{"formula": "ZnIn2Te4 (zinc indium telluride)", "sg": "I-4, No. 82", "xc": "PBE+D3", "volume [Å³ per atom]": 33.7}
{"formula": "FeNiN", "sg": "P4/mmm, No. 123", "case": "under biaxial strain of +0.5% in the (001) plane", "xc": "PET-OMat-S (machine-learned potential)", "volume [Å³ per atom]": 9.7}